GeO2 [P3121], Br migration by the interstitial mechanism, α-quartz, charge -1
functional: r2SCAN
E$_m$ along [0 0 1]: 0.21 eV
upper-bound migration barrier for 3D percolation: 0.75 eV